Computed values

Formula  Symmetry  System  Method  E_form [eV/atom]  measured
SrSiF6  #128  -  GGA-PBE  -3.50  -
BaGeAs2  #122  without spin polarization  GGA-PBE  -0.58  -
LuBO3  Pnma  -  r²SCAN  -3.24  -
intermetallic ZrIn  #123  -  r²SCAN  -0.43  -
Pt2ZrS6 (platinum zirconium sulfide)  #162  -  HSE06+D3  -0.76  -
LiRhAs (lithium rhodium arsenide)  #129  -  r²SCAN  -0.69  -
Co2TeSeBr2  #25  -  r2SCAN+rVV10  -0.31  -
AgIO3  #62  -  r²SCAN  -0.29  AgIO3 (Pca21): formation enthalpy -171.1 kJ/mol (298 K)
NaMo4O6 (sodium molybdenum oxide)  #127  -  r²SCAN  -1.88  -
Cu2MnO4  P21212  -  r²SCAN  -1.21  -
Cs3CoS3  C2/m  -  r²SCAN  -1.07  -
intermetallic Sc2MnIr  #225  -  r²SCAN  -0.61  -
CoInCl3 (cobalt indium chloride)  #62  -  r2SCAN+U  -0.99  -
TiS (titanium sulfide)  #187  -  GGA-PBE  -1.49  TiS (P63/mmc): formation enthalpy -1.41 eV/atom (298 K)
skutterudite CeFe4As12  -  -  r²SCAN  -0.34  -
Tl2MoO4 (thallium molybdenum oxide)  #5  -  r²SCAN  -1.68  -